First-principles data

When Te substituting for Se (site 3 of 5) in NbMo3S3Se5 (space group Cm) (1 in 10) is calculated with HSE06+D3(BJ), the energy of substitution is 0.66 eV.

We ran hybrid DFT (HSE06) on a Pd_Ti center in LN-type zinc metatitanate (1 in every 8 substituted) and found that its energy of substitution is 9.09 eV.